We ran r2SCAN on lanthanum magnesium germanide (LaMg6Ge2) (P-3m1) and found that its V/N is 22.2 Å³ per atom.

When the (101) surface plane of terbium palladium arsenide (TbPdAs) (Pnma) is calculated with r2SCAN, the work function is 2.88 eV.

When hexagonal Ni2In is calculated with r2SCAN, the magnetic moment per atom is 0.00 Bohr magnetons per atom.

We ran r2SCAN on scandium copper germanide (Sc3Cu4Ge4) (Immm) and found that its V/N is 15.7 Å³ per atom.